When H interstitial in amorphous In-Mg-O (In:Mg = 5:1) (charge +1, hydroxyl O bonded to In at 2.16 and 2.28 Å and Mg at 2.35 Å, next O at 2.03 Å from H) is calculated with DFT-r2SCAN (remark: a learned potential made the glass; this method's wavenumbers just missed their lab check), the calculated harmonic O-H stretch frequency is 3440 1/cm, the interatomic distance of the O–H bond is 0.982 Å and the net Bader charge of H is 0.61 e.
We ran DFT-r2SCAN on hydrogen interstitial (H_i) in amorphous SnO$_{2}$ (q = +1, O–H group with O–Sn = 2.08, 2.16 Å and H···O = 2.01 Å to the next O) (remark: a learned potential made the glass; this method's wavenumbers just missed their lab check) and found that its calculated harmonic O-H stretch frequency is 3557 1/cm, its interatomic distance of the O–H bond is 0.976 Å and its net Bader charge of H is 0.62 e.
We ran DFT-r2SCAN on H interstitial in amorphous In-Hf-O (In:Hf = 5:1) (q = +1, H attached to an O that binds In at 2.14 Å, 2.22 Å and 2.32 Å, with the second-nearest O 2.33 Å from H) (remark: a learned potential made the glass; this method's wavenumbers just missed their lab check) and found that its calculated harmonic O-H stretch frequency is 3695 1/cm, its interatomic distance of the O–H bond is 0.967 Å and its net Bader charge of H is 0.58 e.